Calculated properties

Within RPBE ΔSCF on r²SCAN+rVV10 geometries, a surface Al atom (bonded to 6 Ni and 4 Al, and to Br of the adsorbate; level with the adsorbate-free surface's top heavy atom) beside adsorbed atomic Br on bare (110) face of NiAl (coverage 1.08 × 10¹⁴ cm⁻²) (remark: its lab check passed, but had no case like this) is found to have an Al 2p3/2 core-level shift with respect to the substrate line of 0.36 eV. the rutile phase of TiO$_2$ ((111) film at 25% of the full misfit strain on RuO$_2$, space group C2/m) was studied in LDA (remark: not checked against measurements), where its computed bandgap energy equals 1.8 eV.